Computed values

Crystal; Symmetry; Case; Theory; Remark; Result
Sr₃La₃P₃Te₂Se; Cm; -; PBEsol; doubtful; "mean electronic relative permittivity 9.413; long-wavelength refractive index (mean over directions) 3.068"
HfNbSiN; R3m; -; MACE-MPA-0 (machine-learned potential); -; volume 14 Å³/atom
barium gallate; P6₃22; -; SevenNet-0 (machine-learned potential); without LO-TO splitting; highest zone-center phonon frequency 825 cm-1
RhAg₄; I4/m; +2.4% uniaxial strain along [001]; PBEsol+DMFT; -; "largest lasting moment of a d shell in the paramagnet 0.179 μB; largest instantaneous moment of a d shell 1.138 μB; mass enhancement of the quasiparticles 1.260"
Ca₂Zn₄AlGa₃; C222; -; LDA; -; volume 18 Å³/atom
Ta₅NbC₃; Cm; -; PET-OMAD-S (machine-learned potential); -; "transverse speed of sound in a polycrystal 3.097 km/s; elastic Debye temperature 429.8 K"
ZrV; P4/nmm; -; r2SCAN; -; phonon-limited resistivity at 300 K 45 μΩ cm
potassium orthovanadate; I4̄2m; -1% biaxial strain in the (001) plane; LDA; -; "energy relative to the unstrained cell 0.453 meV/atom; mean in-plane stress, positive in tension -0.403 GPa"